compound & symmetry & functional & result \\
\hline
HfAu2Te3 & #12 & r2SCAN+rVV10 & Au 5d orbital occupancy per atom 9.7; Au 5d-band center vs. VBM (occupied states) -4.65 eV; Hf 5d orbital occupancy per atom 2.9; Hf 5d-band center vs. VBM (occupied states) -3.15 eV; Te 5s orbital occupancy per atom 1.8; Te 5s-band center vs. VBM (occupied states) -11.69 eV \\
PdY2Ge6 & #38 & r2SCAN meta-GGA & Y 4d orbital occupancy per atom 2.1; E_F-referenced center of mass of the occupied Y 4d partial DOS -2.74 eV; Pd 4d orbital occupancy per atom 9.2; E_F-referenced center of mass of the occupied Pd 4d partial DOS -4.34 eV; Ge 4s orbital occupancy per atom 1.4; E_F-referenced center of mass of the occupied Ge 4s partial DOS -8.72 eV \\
ULuCsS5 & #63 & r2SCAN+rVV10 & U 5f orbital occupancy per atom 2.9; U 5f-band center vs. VBM (occupied states) -0.88 eV; S 3p orbital occupancy per atom 4.5; S 3p-band center vs. VBM (occupied states) -3.05 eV \\
HfScCa2Sb4 & #10 & r2SCAN+rVV10 & Sc 3d orbital occupancy per atom 1.8; E_F-referenced center of mass of the occupied Sc 3d partial DOS -1.55 eV; Hf 5d orbital occupancy per atom 2.8; Sb 5s orbital occupancy per atom 1.7; E_F-referenced center of mass of the occupied Sb 5s partial DOS -8.72 eV; Sb 5p orbital occupancy per atom 4.2 \\
C12H10ClIN2 & #2 & r2SCAN+rVV10 & I 5p orbital occupancy per atom 5.7; I 5p-band center vs. VBM (occupied states) -0.15 eV; Cl 3p orbital occupancy per atom 5.0; Cl 3p-band center vs. VBM (occupied states) -3.70 eV \\
MnPb2AgCl8 & #10 & r2SCAN+U+rVV10 & Ag 4d orbital occupancy per atom 9.7; E_F-referenced center of mass of the occupied Ag 4d partial DOS -2.62 eV; Pb 6s orbital occupancy per atom 1.9; E_F-referenced center of mass of the occupied Pb 6s partial DOS -6.38 eV; Pb 6p orbital occupancy per atom 1.3; Mn 3d orbital occupancy per atom 5.1 \\
MnCeAsO & #129 & r2SCAN meta-GGA & As 4s orbital occupancy per atom 1.7; As 4s-band center vs. VBM (occupied states) -11.64 eV; As 4p orbital occupancy per atom 4.2; As 4p-band center vs. VBM (occupied states) -3.45 eV; O 2p orbital occupancy per atom 4.7; O 2p-band center vs. VBM (occupied states) -4.74 eV \\
ZnRu2Sb & #225 & r2SCAN meta-GGA & Sb 5p orbital occupancy per atom 3.2; E_F-referenced center of mass of the occupied Sb 5p partial DOS -5.00 eV \\
SnAl4Ag3La2 & #115 & r2SCAN meta-GGA & Al 3p orbital occupancy per atom 2.3; E_F-referenced center of mass of the occupied Al 3p partial DOS -2.72 eV; Sn 5s orbital occupancy per atom 1.2; E_F-referenced center of mass of the occupied Sn 5s partial DOS -8.18 eV; Sn 5p orbital occupancy per atom 2.8; E_F-referenced center of mass of the occupied Sn 5p partial DOS -3.57 eV \\
CuAuZn6 & P-1 & r2SCAN meta-GGA & Cu 3d orbital occupancy per atom 9.8; E_F-referenced center of mass of the occupied Cu 3d partial DOS -3.12 eV; Au 5d orbital occupancy per atom 9.8; E_F-referenced center of mass of the occupied Au 5d partial DOS -5.30 eV; Zn 3d orbital occupancy per atom 10; E_F-referenced center of mass of the occupied Zn 3d partial DOS -7.83 eV \\
WTa2B2 & #127 & r2SCAN meta-GGA & Ta 5d orbital occupancy per atom 3.9; E_F-referenced center of mass of the occupied Ta 5d partial DOS -3.59 eV; W 5d orbital occupancy per atom 4.9; E_F-referenced center of mass of the occupied W 5d partial DOS -3.10 eV; B 2p orbital occupancy per atom 2.6; E_F-referenced center of mass of the occupied B 2p partial DOS -4.33 eV \\
Sn2Ga4Sr3 & #12 & r2SCAN meta-GGA & Sn 5p orbital occupancy per atom 3.3; E_F-referenced center of mass of the occupied Sn 5p partial DOS -2.51 eV \\
V2OF5 & #7 & r2SCAN+U & V 3d orbital occupancy per atom 2.9; V 3d-band center vs. VBM (occupied states) -3.14 eV; O 2p orbital occupancy per atom 4.6; O 2p-band center vs. VBM (occupied states) -3.78 eV; F 2p orbital occupancy per atom 5.6; F 2p-band center vs. VBM (occupied states) -4.99 eV \\
C15H22O2 & P21 & r2SCAN+rVV10 & C 2p orbital occupancy per atom 2.9; C 2p-band center vs. VBM (occupied states) -4.59 eV; H 1s orbital occupancy per atom 0.7; H 1s-band center vs. VBM (occupied states) -4.80 eV; O 2p orbital occupancy per atom 4.6; O 2p-band center vs. VBM (occupied states) -3.37 eV \\
Ta10TeSe3 & #99 & r2SCAN+rVV10 & Ta 5d orbital occupancy per atom 4.0; E_F-referenced center of mass of the occupied Ta 5d partial DOS -2.31 eV; Te 5s orbital occupancy per atom 1.8; E_F-referenced center of mass of the occupied Te 5s partial DOS -12.28 eV; Te 5p orbital occupancy per atom 4.1; E_F-referenced center of mass of the occupied Te 5p partial DOS -4.25 eV \\
Ra2SbI & #166 & r2SCAN+rVV10 & Sb 5s orbital occupancy per atom 1.8; Sb 5s-band center vs. VBM (occupied states) -7.16 eV; Sb 5p orbital occupancy per atom 5.0; Sb 5p-band center vs. VBM (occupied states) -0.38 eV; I 5p orbital occupancy per atom 5.8; I 5p-band center vs. VBM (occupied states) -3.66 eV \\